Calculations on K2TaF6 in P42/mnm, No. 136 with DFT (r2SCAN) yield a distance to the next valence band of its spin of 0.00 eV.
With r2SCAN+U+rVV10, we obtain for KTlNiCl6 in P-31c, No. 163 a net moment of 0.2 μB/atom.